Simulation summary

Calculations on BAs (F-43m) with C on 3.12% of the As sites (1.1×10²¹ cm⁻³) (periodic array of neutral dopants, at the undoped r2SCAN lattice, no spin-orbit coupling) with TASK on r2SCAN geometries (remark: not checked against measurements) yield an rms hole–impurity matrix element times supercell volume at momentum transfer 0.66 Å⁻¹, 0.48 eV from the band edge of 40 eV Å³.
Calculations on heavily Cd-doped InAlP2 (P-4m2) with 6.25% substitution on the Al sublattice (6.8×10²⁰ cm⁻³) (periodically doped ordered alloy, neutral impurities, r2SCAN cell parameters from before doping, excluding SOC) with HSE06 on r2SCAN geometries (remark: not checked against measurements) yield an rms hole–impurity matrix element times supercell volume at momentum transfer 0.55 Å⁻¹, 0.19 eV from the band edge of 71 eV Å³.
Calculations on heavily antimony-doped ZnTe (F-43m, 1.1×10²¹ dopant atoms/cm³ on 6.25% of the tellurium sites) (periodic impurity array (q = 0), undoped r2SCAN+rVV10 latt. params., w/o SOC) with r²SCAN (remark: not checked against measurements) yield an rms hole–impurity matrix element times supercell volume at momentum transfer 0.73 Å⁻¹, 0.23 eV from the band edge of 150 eV Å³.
Calculations on Si (Fd-3m) with Zn on 1.56% of the Si sites (7.7×10²⁰ cm⁻³) (periodic array of neutral dopants, at the undoped r2SCAN lattice, no spin-orbit coupling) with r²SCAN (remark: not checked against measurements) yield an rms hole–impurity matrix element times supercell volume at momentum transfer 0.58 Å⁻¹, 0.29 eV from the band edge of 160 eV Å³.
With LAK on r2SCAN geometries, we obtain for C-substituted GaP (F-43m, 1.56% C occupancy on the P site, 3.9×10²⁰ cm⁻³) (periodic dopants in the neutral charge state, lattice vectors of the r2SCAN-relaxed undoped host, spin-orbit effects omitted) (remark: not checked against measurements) an rms hole–impurity matrix element times supercell volume at momentum transfer 0.50 Å⁻¹, 0.20 eV from the band edge of 16 eV Å³.
Calculations on SiGe (F-43m) with Zn on 3.12% of the Ge sites (7.3×10²⁰ cm⁻³) (ordered alloy, periodic array of neutral dopants, at the undoped r2SCAN lattice, no spin-orbit coupling) with HSE06 on r2SCAN geometries (remark: not checked against measurements) yield an rms hole–impurity matrix element times supercell volume at momentum transfer 0.57 Å⁻¹, 0.34 eV from the band edge of 160 eV Å³.
With r²SCAN, we obtain for heavily Be-doped GaAlAs2 (P-4m2) with 6.25% substitution on the Ga sublattice (6.8×10²⁰ cm⁻³) (periodically doped ordered alloy, neutral impurities, r2SCAN cell parameters from before doping, excluding SOC) (remark: not checked against measurements) an rms hole–impurity matrix element times supercell volume at momentum transfer 0.55 Å⁻¹, 0.21 eV from the band edge of 15 eV Å³.
Calculations on AlSb (F-43m) with Mg on 3.12% of the Al sites (5.4×10²⁰ cm⁻³) (periodic array of neutral dopants, at the undoped r2SCAN+rVV10 lattice, no spin-orbit coupling) with TASK on r2SCAN geometries (remark: not checked against measurements) yield an rms hole–impurity matrix element times supercell volume at momentum transfer 0.51 Å⁻¹, 0.21 eV from the band edge of 67 eV Å³.
Calculations on Mg-substituted 3C-SiC (F-43m, 1.56% of the C sublattice, dopant concentration 7.6×10²⁰ cm⁻³) (periodic impurity array (q = 0), undoped r2SCAN latt. params., site sym. 3m, w/o SOC) with r²SCAN (remark: not checked against measurements; another form is close in energy, and other methods may prefer it) yield an rms hole–impurity matrix element times supercell volume at momentum transfer 0.62 Å⁻¹, 0.14 eV from the band edge of 16 eV Å³.
With TASK on r2SCAN geometries, we obtain for cubic BN (F-43m) with Be on 1.56% of the B sites (1.3×10²¹ cm⁻³) (periodic array of neutral dopants, at the undoped r2SCAN lattice, no spin-orbit coupling) (remark: not checked against measurements) an rms hole–impurity matrix element times supercell volume at momentum transfer 0.75 Å⁻¹, 0.30 eV from the band edge of 13 eV Å³.
With HSE06 on r2SCAN geometries, we obtain for AlP (F-43m) with Mg on 3.12% of the Al sites (7.6×10²⁰ cm⁻³) (periodic array of neutral dopants, at the undoped r2SCAN lattice, no spin-orbit coupling) (remark: not checked against measurements) an rms hole–impurity matrix element times supercell volume at momentum transfer 0.57 Å⁻¹, 0.15 eV from the band edge of 64 eV Å³.
Calculations on Be-substituted GaP (F-43m, 3.12% Be occupancy on the Ga site, 7.7×10²⁰ cm⁻³) (periodic dopants in the neutral charge state, lattice vectors of the r2SCAN-relaxed undoped host, spin-orbit effects omitted) with HSE06 on r2SCAN geometries (remark: not checked against measurements) yield an rms hole–impurity matrix element times supercell volume at momentum transfer 0.58 Å⁻¹, 0.27 eV from the band edge of 21 eV Å³.
Calculations on Zn-substituted GaSb (F-43m, 3.12% Zn occupancy on the Ga site, 5.5×10²⁰ cm⁻³) (periodic impurity array (q = 0), undoped r2SCAN+rVV10 latt. params., w/o SOC) with r²SCAN (remark: not checked against measurements) yield an rms hole–impurity matrix element times supercell volume at momentum transfer 0.52 Å⁻¹, 0.30 eV from the band edge of 44 eV Å³.
Calculations on C-substituted AlSb (F-43m, 1.56% C occupancy on the Sb site, 2.7×10²⁰ cm⁻³) (periodic impurity array (q = 0), undoped r2SCAN+rVV10 latt. params., w/o SOC) with TASK on r2SCAN geometries (remark: not checked against measurements) yield an rms hole–impurity matrix element times supercell volume at momentum transfer 0.44 Å⁻¹, 0.16 eV from the band edge of 12 eV Å³.
With HSE06 on r2SCAN geometries, we obtain for Be-substituted GaAlAs2 (P-4m2, 12.5% of the Ga sublattice, dopant concentration 1.4×10²¹ cm⁻³) (periodically doped ordered alloy, neutral impurities, r2SCAN cell parameters from before doping, excluding SOC) (remark: not checked against measurements) an rms hole–impurity matrix element times supercell volume at momentum transfer 0.78 Å⁻¹, 0.23 eV from the band edge of 17 eV Å³.